Q: What does AM05 give for VNbTa2Se16 (I422) (remark: doubtful: it includes the strain energy of another functional's geometry)?
A: The E_f is -0.52 eV per atom.

Task: estimate the PET-MAD-S 1.6 (machine-learned potential) result for AgAu2 (P-3m1).
Answer: E_f -0.03 eV per atom

Task: estimate the GGA-PBEsol result for Sn2GeSi (P3m1).
Answer: E_f 0.12 eV per atom

Task: estimate the GGA-PBEsol result for Li8SeS3O16 (P1).
Answer: E_f -1.86 eV per atom